crystal	system	theory	remark	vacuum level difference between the polar faces (positive minus negative) [eV]
free-standing ZrO2 slab (parent phase: polar orthorhombic Pca21, orientation: (101), cation layers: 8)	c as the polar axis, 1×2 slab, 1 O²⁻ removed from the negative side and placed on the positive side in each 74 Å² cell	r2SCAN+rVV10	not checked against measurements	0.23